DFT results

low-density a-InGaZnO4 model with ρ = 5.53 g·cm⁻³, O atom (bonded to 2 In, 1 Ga and 1 Zn at 1.86 to 2.32 Å), defect-free, melt-quenched sample 7 / LAK on r²SCAN geometries (remark: such values missed their lab check; a learned potential made the glass) / ¹⁷O QCC (C_Q): 4.20 MHz